## ordered Cs$_{0.5}$Li$_{0.5}$YS$_{2}$ [Cmcm]
r2SCAN+rVV10 shifted to the HSE06 gap results
refractive index at 589 nm for light polarized along a: 2.37
b-axis refractive index at 589 nm: 2.31
n (E ∥ c, λ = 589 nm): 2.35

## zinc telluride ZnTe [Pmmn]
r2SCAN+rVV10 results
a-axis hole effective mass: 0.17 m_0
m$_{h}$* (∥ c): 0.82 m_0
hole effective mass along the b axis: 2.2 m_0
experiment: ZnTe (F-43m): hole mass = 0.6 m_e (300 K); ZnTe (zincblende, F-43m): hole mass = 0.6 m_e

## Hf3CoTe [P21/m]
DFT-r2SCAN results
number of electrons in occupied 5p states per Te atom: 4.3
mean energy of the filled tellurium 5p states measured from the Fermi level: -4.95 eV

## K$_{2}$Co(CO$_{3}$)$_{2}$·4H$_{2}$O [P2$_{1}$/c]
r2SCAN+U+rVV10 results
bulk modulus: 34 GPa

## Cu3RuF8 [C2, No. 5]
DFT-r2SCAN results
distance between the nearest copper and fluorine atoms: 1.92 angstrom
distance between the nearest ruthenium and fluorine atoms: 1.96 angstrom

## CsPBr$_{3}$ [P$\bar{1}$]
r2SCAN+rVV10 results
average QTAIM charge of Cs: 0.84 e
average QTAIM charge of P: 0.60 e
average QTAIM charge of Br: -0.48 e

## Ca$_{5}$Cr$_{3}$O$_{12}$Cl [P6$_{3}$]
r2SCAN+U results
average QTAIM charge of Ca: 1.64 e
average QTAIM charge of Cr: 2.09 e
average QTAIM charge of Cl: -0.82 e
average QTAIM charge of O: -1.14 e

## lanthanum palladium platinum silicide La$_{2}$Pd$_{4}$Pt$_{2}$Si [I4/mmm]
DFT-r2SCAN results
CIE L*: 75
redness (a*): 3
color parameter b*: 2
C*$_{ab}$: 4

## Zr$_{2}$PdCu$_{2}$ intermetallic [P4/mbm]
DFT-r2SCAN results
number of electrons in occupied 4d states per Zr atom: 3.1
mean energy of the filled zirconium 4d states measured from the Fermi level: -2.22 eV
number of electrons in occupied 4d states per Pd atom: 9.3
mean energy of the filled palladium 4d states measured from the Fermi level: -3.19 eV
number of electrons in occupied 3d states per Cu atom: 9.6
mean energy of the filled copper 3d states measured from the Fermi level: -3.83 eV

## Ta$_{4}$Mn$_{3}$Ru intermetallic [Pmmm]
DFT-r2SCAN results
plasma frequency ω$_{p}$: 4.14 eV
RMS Fermi velocity: 6.09 ×10⁵ m/s
resistivity–mean free path product (ρλ): 17.8 ×10⁻¹⁶ Ω m²
lowest plasma frequency ω$_{p}$: 3.45 eV
maximum plasma energy ħω_p: 4.46 eV
electrical resistivity times electron mean free path (ρ·λ) for transport along the best axis: 15.5 ×10⁻¹⁶ Ω m²

## AsBr5Cl6 [P-1, No. 2]
DFT-HSE06 results
calculated band gap: 2.01 eV

## erbium cobalt germanide Er$_{2}$CoGe$_{2}$ [C2/m]
DFT-r2SCAN results
remark: 4f moments left out
d ln M/d ln V: 6.83
incompressibility K: 96.4 GPa

## potassium rhodium iridium selenide K$_{4}$RhIr$_{3}$Se$_{8}$ [R$\bar{3}$m]
DFT-r2SCAN results
number of electrons in occupied 4p states per Se atom: 4.6
centre of gravity of the occupied Se 4p states with respect to the top of the valence band: -3.35 eV

## BaMgAu$_{2}$Ga intermetallic [I$\bar{4}$m2]
DFT-r2SCAN results
free-carrier plasma energy without interband screening: 4.63 eV
lowest bare plasma energy over all polarisations: 3.38 eV
lowest volume plasmon energy E$_{p}$: 9.61 eV
negative of the ratio of the real to the imaginary part of the permittivity at 633 nm: 0.99
solar-weighted absorptance of an optically thick sample: 33 %
fraction of daylight transmitted by a 10-nm-thick film: 37 %

## yttrium copper tin sulfide Y$_{3}$CuSnS$_{7}$ [P6$_{3}$]
r2SCAN shifted to the HSE06 gap results
calculated absorption threshold measured from the band-gap energy: 0.22 eV
direct absorption onset at α = 10 μm⁻¹: 3.17 eV
linear absorption coefficient (direct transitions, 589 nm): 0.00 per μm
ideal solar cell efficiency for a 0.5 μm thick absorber with direct absorption only: 7.4 %

## yttrium niobium oxide Y$_{3}$NbO$_{7}$ [C222$_{1}$]
DFT-r2SCAN results
number of electrons in occupied 4d states per Y atom: 1.1
centre of gravity of the occupied Y 4d states with respect to the top of the valence band: -2.42 eV
number of electrons in occupied 4d states per Nb atom: 2.5
centre of gravity of the occupied Nb 4d states with respect to the top of the valence band: -3.99 eV
number of electrons in occupied 2p states per O atom: 4.9
centre of gravity of the occupied O 2p states with respect to the top of the valence band: -2.04 eV